Computed values

At the r²SCAN level, ordered Nb0.5Ta0.5Si in Pmm2, No. 25 (P = 2.5 GPa) shows a volume of 15.4 Å³ per atom.
At the revPBE level, Ti4NiP in P4/mcc, No. 124 (+1.5% (100) biaxial strain) shows a density of states within about 0.4 eV of the Fermi level of 1.030 states/eV per atom.
According to PET-OMAD-S (machine-learned potential), Cd6S3Te2Se in P31m has a formation energy of -0.50 eV per atom.
According to MACE-MPA-0 (machine-learned potential), MnFeCoNi in P2/m has a shear modulus (Hill average) of 91.64 GPa, a Young's modulus (Hill average) of 227.6 GPa, a Poisson's ratio (Hill average) of 0.242, a longitudinal speed of sound in a polycrystal of 5.642 km/s, a transverse speed of sound in a polycrystal of 3.293 km/s and an elastic Debye temperature of 485.7 K. In the lab, MnFeCoNi (Fm-3m) shows a shear modulus of 77 GPa (polycrystal) and a Poisson's ratio of 0.22 (polycrystal).
According to GGA-PBE, CoNi3Si4 in R3, No. 146 (+3% equibiaxial strain in (0001), other strain components zero) has a density of states within about 0.2 eV of the Fermi level of 0.382 states/eV per atom, an energy relative to the unstrained cell of 24.99 meV/atom and a mean in-plane stress, positive in tension of 11.05 GPa.
According to GGA-PBE, Co2Si in Fm-3m, No. 225 has a density of 6.562 g/cm³, a mean distance to the nearest neighbour of 2.289 Å, a lattice constant a of 5.286 Å and a mean distance from the Co site to its 10 nearest neighbours of 2.501 Å. In experiments on Co2Si (α (orthorhombic), Pnma), the density is 7.42 g/cm³.
At the GGA-PBE level, Sr2HfRuO6 in P4/mcc, No. 124 shows a magnetic moment of 0.20 μB per atom.
According to r²SCAN, KAu3S2 in C2/m (+0.75% uniaxial strain along [001]) has a lattice constant a of 18.01 Å, a lattice constant b of 4.417 Å, a lattice constant c of 8.784 Å, a density of 7.298 g/cm³, a mean distance to the nearest neighbour of 2.469 Å and a shortest distance from S to its first shell of neighbours of 2.307 Å.